hexagonal TbMgPd (space group P$\bar{6}$2m) by r2SCAN meta-GGA => mean ε2 of the transitions between bands from 800 to 2500 nm 42.4, mean absorption of a small sphere in water from 700 to 1350 nm 5.6 μm² per μm³, mean absorption of a small sphere in water from 400 to 700 nm 25.5 μm² per μm³
orthorhombic Ti$_{4}$GaC$_{2}$ (space group Cmcm) by r2SCAN+rVV10 => mean ε2 of the transitions between bands from 800 to 2500 nm 24.9, mean absorption of a small sphere in water from 700 to 1350 nm 5.9 μm² per μm³, mean absorption of a small sphere in water from 400 to 700 nm 13.0 μm² per μm³
orthorhombic Ti$_{3}$Mo$_{2}$Si$_{3}$ (space group Amm2) by r2SCAN meta-GGA => mean ε2 of the transitions between bands from 800 to 2500 nm 43.4, mean absorption of a small sphere in water from 700 to 1350 nm 4.42 μm² per μm³, mean absorption of a small sphere in water from 400 to 700 nm 13.1 μm² per μm³
monoclinic Ba$_{4}$Nb$_{25}$O$_{40}$ (space group P2/m) by r2SCAN meta-GGA => mean ε2 of the transitions between bands from 800 to 2500 nm 7.0, mean absorption of a small sphere in water from 700 to 1350 nm 5.5 μm² per μm³, mean absorption of a small sphere in water from 400 to 700 nm 17.1 μm² per μm³
1T-ZrTe$_{2}$ by r2SCAN meta-GGA => mean ε2 of the transitions between bands from 800 to 2500 nm 16.5, mean absorption of a small sphere in water from 700 to 1350 nm 4.7 μm² per μm³, mean absorption of a small sphere in water from 400 to 700 nm 18.4 μm² per μm³
orthorhombic TbFeB (space group Pnma), wavelength: 633, thickness: 10 by r2SCAN meta-GGA => mean ε2 of the transitions between bands from 800 to 2500 nm 30.9
tetragonal Hf$_{2}$Zn$_{3}$ (space group I4/mmm) by r2SCAN meta-GGA => mean ε2 of the transitions between bands from 800 to 2500 nm 36.6, mean absorption of a small sphere in water from 700 to 1350 nm 5.1 μm² per μm³, mean absorption of a small sphere in water from 400 to 700 nm 17.5 μm² per μm³
trigonal Sc$_{2}$Zr$_{3}$N$_{4}$ (space group P$\bar{3}$m1) by r2SCAN meta-GGA => mean ε2 of the transitions between bands from 800 to 2500 nm 38.1, mean absorption of a small sphere in water from 700 to 1350 nm 8.8 μm² per μm³, mean absorption of a small sphere in water from 400 to 700 nm 25.6 μm² per μm³
monoclinic HfNb$_{5}$C$_{5}$ (space group C2/m) by r2SCAN meta-GGA => mean ε2 of the transitions between bands from 800 to 2500 nm 32.5, mean absorption of a small sphere in water from 700 to 1350 nm 5.2 μm² per μm³, mean absorption of a small sphere in water from 400 to 700 nm 13.2 μm² per μm³
NiAs-type IrSn (space group P63/mmc) by r2SCAN meta-GGA => mean ε2 of the transitions between bands from 800 to 2500 nm 16.6, mean absorption of a small sphere in water from 700 to 1350 nm 6.6 μm² per μm³, mean absorption of a small sphere in water from 400 to 700 nm 19.7 μm² per μm³
Sr2Rh12Bi7 (space group P-6) by r2SCAN meta-GGA => mean ε2 of the transitions between bands from 800 to 2500 nm 37.6, mean absorption of a small sphere in water from 700 to 1350 nm 5.1 μm² per μm³, mean absorption of a small sphere in water from 400 to 700 nm 18.5 μm² per μm³
hexagonal YRh$_{6}$P$_{4}$ (space group P$\bar{6}$) by r2SCAN meta-GGA => mean ε2 of the transitions between bands from 800 to 2500 nm 25.8, mean absorption of a small sphere in water from 700 to 1350 nm 4.3 μm² per μm³, mean absorption of a small sphere in water from 400 to 700 nm 11.5 μm² per μm³
tetragonal YNi$_{2}$B$_{2}$C (space group I4/mmm) by r2SCAN meta-GGA => mean ε2 of the transitions between bands from 800 to 2500 nm 19.1, mean absorption of a small sphere in water from 700 to 1350 nm 6.94 μm² per μm³, mean absorption of a small sphere in water from 400 to 700 nm 17.4 μm² per μm³
rhombohedral Ga$_{3}$Se (space group R$\bar{3}$m) by r2SCAN+rVV10 => mean ε2 of the transitions between bands from 800 to 2500 nm 40.3, mean absorption of a small sphere in water from 700 to 1350 nm 3.3 μm² per μm³, mean absorption of a small sphere in water from 400 to 700 nm 9.6 μm² per μm³
tetragonal Ti$_{4}$MoN$_{4}$ (space group I4/m) by r2SCAN meta-GGA => mean ε2 of the transitions between bands from 800 to 2500 nm 45.8, mean absorption of a small sphere in water from 700 to 1350 nm 3.7 μm² per μm³, mean absorption of a small sphere in water from 400 to 700 nm 15.4 μm² per μm³
orthorhombic Ti$_{3}$SnO (space group Cmcm) by r2SCAN meta-GGA => mean ε2 of the transitions between bands from 800 to 2500 nm 37.2, mean absorption of a small sphere in water from 700 to 1350 nm 5.2 μm² per μm³, mean absorption of a small sphere in water from 400 to 700 nm 16.3 μm² per μm³
orthorhombic PtSi$_{2}$ (space group Pnnm) by r2SCAN meta-GGA => mean ε2 of the transitions between bands from 800 to 2500 nm 16.1, mean absorption of a small sphere in water from 700 to 1350 nm 8.2 μm² per μm³, mean absorption of a small sphere in water from 400 to 700 nm 5.9 μm² per μm³
hexagonal Ti$_{3}$SiN$_{2}$ (space group P6$_{3}$/mmc) by r2SCAN meta-GGA => mean ε2 of the transitions between bands from 800 to 2500 nm 57.8, mean absorption of a small sphere in water from 700 to 1350 nm 2.71 μm² per μm³, mean absorption of a small sphere in water from 400 to 700 nm 19.3 μm² per μm³
orthorhombic Ti$_{2}$CN (space group Imma) by r2SCAN meta-GGA => mean ε2 of the transitions between bands from 800 to 2500 nm 8.9, mean absorption of a small sphere in water from 700 to 1350 nm 13.2 μm² per μm³, mean absorption of a small sphere in water from 400 to 700 nm 14.1 μm² per μm³
ZrCu2Si2 (space group I4/mmm) by r2SCAN meta-GGA => mean ε2 of the transitions between bands from 800 to 2500 nm 41.3, mean absorption of a small sphere in water from 700 to 1350 nm 4.6 μm² per μm³, mean absorption of a small sphere in water from 400 to 700 nm 13.7 μm² per μm³